Simulation summary

crystal & space group & case & theory & distance from the B atom to its nearest neighbour, F (charge +3) [Å] & distance from the B atom to its nearest neighbour, F (charge +1) [Å] & distance from the B atom to its nearest neighbour, F (charge 0) [Å] & distance from the B atom to its nearest neighbour, F (charge -1) [Å] & distance from the B atom to its nearest neighbour, Ca (charge -3) [Å] \\
\hline
CaF2 & Fm-3m & interstitial B & r2SCAN & 1.39 & 1.46 & 1.45 & 1.47 & 2.31 \\